Computed values

- Ba$_{3}$SiO$_{5}$(001) covered by Fe$_{2}$B(001): r²SCAN+rVV10 with HSE06 band edges (remark: this method failed a lab check: a barrier's change between two metals on one substrate) electron barrier 3.07 eV, hole barrier 1.87 eV
- ZnSnP$_{2}$(101) deposited on ZnSiAs$_{2}$(101), coincidence cell 2: r²SCAN+rVV10 work of separation 1.95 J/m², shortest distance across 2.26 Å, interface dipole 0.03 eV
- CuInSe$_{2}$(110)/AlAs(110) heterojunction: r²SCAN+rVV10 with dielectric-dependent hybrid r²SCAN band edges valence offset (film less substrate) 0.33 eV
- 4H-SiC(0001)/Ta interface: r²SCAN interface energy 0.94 J/m²